Compound & Space group & Case & Theory & Remark & Result \\
\hline
La$_2$Rh$_2$In & P4/mbm, no. 127 & - & HSE06 & doubtful & density of states N(E) averaged over approximately E$_F$ ± 0.2 eV 0.432 states/eV per atom \\
LuNi & Pnma & - & HSE06 & - & density of states N(E) averaged over approximately E$_F$ ± 0.2 eV 0.476 states/eV per atom \\
Hf$_6$CuZn$_5$ & Immm, no. 71 & (001) face, slab thickness = 13.8 Å & r2SCAN & - & density of states N(E) averaged over approximately E$_F$ ± 0.2 eV 0.718 states/eV per atom \\
La$_3$PdGa$_3$Ge$_2$ & P$\bar{6}$2m, no. 189 & (10$\bar{1}$0) face, slab thickness = 18.8 Å & r2SCAN & - & density of states N(E) averaged over approximately E$_F$ ± 0.2 eV 0.457 states/eV per atom \\
Ba$_2$SrTaO$_6$ & C2/m, no. 12 & - & HSE06 & - & density of states N(E) averaged over approximately E$_F$ ± 0.2 eV 0.744 states/eV per atom \\
InAu7Ge2 & I4/mmm & - & optPBE-vdW & - & density of states N(E) averaged over approximately E$_F$ ± 0.2 eV 0.349 states/eV per atom \\
CoNi$_3$ & Imm2, no. 44 & (100) face, slab thickness = 3.7 Å & HSE06 & doubtful: the run may have ended in a false, metastable or unconverged electronic or spin state & density of states N(E) averaged over approximately E$_F$ ± 0.2 eV 0.231 states/eV per atom; spin polarisation near the Fermi level -22.80 %; largest local magnetic moment (spin contribution) 2.203 μ_B \\
HfCoAl$_2$ & Cmcm, no. 63 & (001) face, slab thickness = 16.5 Å & PBEsol & - & density of states N(E) averaged over approximately E$_F$ ± 0.2 eV 0.452 states/eV per atom \\
V$_3$Mo & Cmcm, no. 63 & (110) face, slab thickness = 9.8 Å & r2SCAN+D3(BJ)-ATM & - & density of states N(E) averaged over approximately E$_F$ ± 0.2 eV 1.306 states/eV per atom \\
Y$_2$PdGe & P2$_1$/m, no. 11 & - & PBEsol & - & density of states N(E) averaged over approximately E$_F$ ± 0.2 eV 0.430 states/eV per atom; shear modulus (VRH average) 42.35 GPa; modulus of elasticity (Hill average) 109.5 GPa; Poisson's ratio ν$_H$ in the Hill approximation 0.293; aggregate compressional wave velocity V$_P$ 4.659 km s⁻¹; v$_t$ (polycrystal) 2.522 km s⁻¹ \\
MoReSe$_4$ & Pmmn, no. 59 & 2D slab, 4-layer & HSE06+D3(BJ) & - & density of states N(E) averaged over approximately E$_F$ ± 0.2 eV 0.355 states/eV per atom \\
AgCu$_5$Zn$_4$ & P4/mmm, no. 123 & (110) face, slab thickness = 8.3 Å & PBEsol & doubtful: the cells may differ in a second way, such as a distortion that only some of them made, so their differences needn't come from the stated change & density of states N(E) averaged over approximately E$_F$ ± 0.2 eV 0.348 states/eV per atom \\
Ag$_4$Cu & C2/c, no. 15 & (001) face, slab thickness = 9.2 Å & vdW-DF & - & density of states N(E) averaged over approximately E$_F$ ± 0.2 eV 0.302 states/eV per atom \\
HfNiAl & P$\bar{6}$2m, no. 189 & (10$\bar{1}$0) face, slab thickness = 17.7 Å & r2SCAN & - & density of states N(E) averaged over approximately E$_F$ ± 0.2 eV 0.465 states/eV per atom \\
RuCoCu$_2$Al$_6$ & P3m1, no. 156 & - & SCAN+rVV10 & - & density of states N(E) averaged over approximately E$_F$ ± 0.2 eV 0.338 states/eV per atom \\
BaPdIn & C2/m, no. 12 & (001) face, slab thickness = 11.4 Å & PBEsol & - & density of states N(E) averaged over approximately E$_F$ ± 0.2 eV 0.610 states/eV per atom \\
SrNiSiN & P4/nmm, no. 129 & - & HSE06 & - & density of states N(E) averaged over approximately E$_F$ ± 0.2 eV 0.266 states/eV per atom \\
Pt$_6$Ni$_5$Al & C2/m, no. 12 & (100) face, slab thickness = 6.5 Å & HSE12 & - & density of states N(E) averaged over approximately E$_F$ ± 0.2 eV 0.233 states/eV per atom; spin polarisation near the Fermi level 17.94 %; largest local magnetic moment (spin contribution) 1.456 μ_B \\
Au$_3$Sb$_2$ & Pbam, no. 55 & (010) face, slab thickness = 8.4 Å & r2SCAN & - & density of states N(E) averaged over approximately E$_F$ ± 0.2 eV 0.407 states/eV per atom \\
Sb$_5$Se$_5$S$_2$ & C2/m, no. 12 & (100) face, slab thickness = 6.6 Å & HSE06 & doubtful & density of states N(E) averaged over approximately E$_F$ ± 0.2 eV 0.226 states/eV per atom \\
ZrCoPt2 & I4/mmm & - & LDA & - & density of states N(E) averaged over approximately E$_F$ ± 0.2 eV 0.918 states/eV per atom; average v$_F$ 2.476 10⁵ m/s; spin polarisation near the Fermi level -57.69 %; largest local magnetic moment (spin contribution) 1.273 μ_B \\
MgIn$_3$Sn$_2$ & - & film, in (010) orientation,, about 14 Å thick, orientation given in the ordered crystal's axes, with gallium in place of the outermost tin & PBEsol & doubtful & density of states N(E) averaged over approximately E$_F$ ± 0.2 eV 0.494 states/eV per atom \\
SrCu$_2$AsSb & P4/nmm, no. 129 & - & r2SCAN+SOC & - & density of states N(E) averaged over approximately E$_F$ ± 0.2 eV 0.364 states/eV per atom \\
NbPt$_3$Al$_2$ & P4/mmm, no. 123 & (101) face, slab thickness = 5.5 Å & HSE06 & - & density of states N(E) averaged over approximately E$_F$ ± 0.2 eV 0.321 states/eV per atom \\